Simulation summary

## 2H-WSe2 [P6_3/mmc], tungsten-site rhenium, net spin 1 μB at charge 0 and 0 μB at charge -1
HSE results
remark: such values missed their lab check
lattice relaxation energy in charge state 0, starting from the relaxed structure of charge state -1: 0.21 eV
Huang–Rhys factor for lattice relaxation after the charge-state change -1 → 0, evaluated in charge state 0: 15
effective phonon energy at charge 0, 0/-1 configuration coordinate: 14 meV
lattice relaxation energy in charge state -1, starting from the relaxed structure of charge state 0: 0.18 eV
Huang–Rhys factor for lattice relaxation after the charge-state change 0 → -1, evaluated in charge state -1: 12
effective phonon energy at charge -1, 0/-1 configuration coordinate: 15 meV